crystal & space group & system & functional & remark & result \\
\hline
intermetallic DyPtBi & F$\bar{4}$3m & - & DFT-r2SCAN & - & largest atomic spin magnetic moment 4.725 Bohr magnetons \\
CHgMn$_{6}$NZn & P4mm & 1 + 1 superlattice & DFT-PBE & doubtful & largest atomic spin magnetic moment 3.050 Bohr magnetons \\
nickel bromide (NiBr$_{2}$) & - & ultrathin sheet, two layers, parallel, Br over a deeper Br & PBE+D3(BJ) & - & largest atomic spin magnetic moment 1.369 Bohr magnetons; interlayer binding energy E$_{b}$ of the two sheets 0.243 J m⁻² \\
V2SSeTe2 & P3m1 & - & DFT-HSE06 & - & largest atomic spin magnetic moment 1.174 Bohr magnetons \\
manganese bismuth telluride (MnBi$_{2}$Te$_{4}$) & - & ultrathin sheet, two layers, parallel, Te over Te & PBE+rVV10L+U & - & largest atomic spin magnetic moment 4.492 Bohr magnetons \\
intermetallic CoIrAl$_{2}$ & P4/mmm & - & DFT (LDA) & doubtful & largest atomic spin magnetic moment 0.096 Bohr magnetons \\
MnPtSe2 & Pmma & - & DFT-HSE06 & - & largest atomic spin magnetic moment 4.142 Bohr magnetons \\
vanadium telluride (VTe$_{2}$) & - & ultrathin sheet, two layers, parallel, Te over a hollow & DFT (LDA) & - & largest atomic spin magnetic moment 0.736 Bohr magnetons \\